Computed values

| crystal | symmetry | case | theory | remark | defect formation energy with EF halfway between the VBM and CBM [eV] |
|---|---|---|---|---|---|
| ordered CdSe₀.₇₅S₀.₂₅ | #31 | substitutional indium on the cadmium site, 2a site, fractional coordinates 0, 0.83, 0.48, growth limit where the defect forms most readily | r2SCAN+rVV10 with HSE06 band edges | - | -0.48 |
| ordered Hf₀.₇₅Ti₀.₂₅O₂ | #121 | substitutional fluorine on the oxygen site, most favourable growth environment for this defect, position 8i, (x, y, z) = (0.21, 0.21, 0.16) | r2SCAN with HSE06 band edges | further charges may be stable | -0.94 |
| parawollastonite (calcium metasilicate) | - | substitutional nitrogen on the oxygen site, Wyckoff site 4e at 0.27, 0.12, 0.39, growth conditions giving the lowest defect formation energy | r2SCAN with HSE06 band edges | - | 1.71 |
| Sb2Te2S | R-3m | N on S's site, in the growth that favours it most | r2SCAN+rVV10 with HSE06 band edges | - | 2.56 |
| Bi₁₀O₁₂(SeO₄)₃ | #5 | substitutional magnesium on the bismuth site, equilibrated with the material's decomposition phases, lattice site 4c (0.24, 0.5, 0.82) | r2SCAN with HSE06 band edges | further charges may be stable | 0.51 |
| BaAgScS3 | Pnma | Mg on Sc's site, in the growth that favours it most | r2SCAN with HSE06 band edges | further charges may be stable | 0.06 |
| luzonite-type In₀.₂₅Ga₀.₇₅N | - | indium-on-gallium antisite defect, in equilibrium with the competing phases the host would decompose into | r2SCAN with HSE06 band edges | - | 0.16 |
| 10H-ZnS | P63mc | Zn on S's site, site 2a at 0 0 0.28, in the growth that favours it most | r2SCAN with HSE06 band edges | - | 2.72 |